MS1 gives La4PdO7 (C2/m, No. 12) ([001] axis strained uniaxially by -1%) a calculated smallest direct gap of 1.401 eV.